With r²SCAN+rVV10 on rescaled r²SCAN geometries, we obtain for the O_i defect in titanium carbosilicide in P6_3/mmc, #194 (O kicks out one C and occupies its site, O2 partial pressure of 1 bar, neglecting compound formation) (remark: not checked against measurements; the lowest interstitial has a host atom off its site, which may take a high barrier to reach; beyond the dilute limit, so only a formal value) a base-10 logarithm of the solid solubility of oxygen at 100 °C in atoms per matrix atom of 33.4, a base-10 logarithm of the solid solubility of oxygen at 400 °C in atoms per matrix atom of 16.5 and a base-10 logarithm of the solid solubility of oxygen at 800 °C in atoms per matrix atom of 8.7. Calculations on the O_i defect in Ti2CN in I4_1/amd, #141 (O kicks out one N and occupies its site, O2 partial pressure of 1 bar, neglecting compound formation) with r2SCAN meta-GGA (remark: not checked against measurements; the lowest interstitial has a host atom off its site, which may take a high barrier to reach; in the undisturbed crystal it would dissolve less, bind to vacancies much more strongly and perhaps move faster) yield a base-10 logarithm of the solid solubility of oxygen at 100 °C in atoms per matrix atom of -14.3, a base-10 logarithm of the solid solubility of oxygen at 400 °C in atoms per matrix atom of -9.8 and a base-10 logarithm of the solid solubility of oxygen at 800 °C in atoms per matrix atom of -7.7.